LuHfO3Br (space group P21/c, monoclinic)
functional: r2SCAN+rVV10
hole self-trapping energy: 0.44 eV
depth of the self-trapped hole's level: 1.48 eV

GdPSe (space group Pnma, orthorhombic)
functional: DFT-r2SCAN
bulk modulus: 79 GPa